Calculated properties

With r2SCAN+rVV10, we obtain for LiBiTe2 (Fdd2) a shear modulus of 17 GPa and an E of 43 GPa.

Calculations on Lu₅Ir₃ (#193) with r²SCAN yield a shear modulus of 36 GPa and an E of 98 GPa.

With r2SCAN+U, we obtain for MgMnO3 (R-3) a shear modulus of 103 GPa and an E of 260 GPa.

Calculations on Ta₃MnFe₈Al₄ (#221) with r²SCAN yield a shear modulus of 161 GPa and an E of 390 GPa.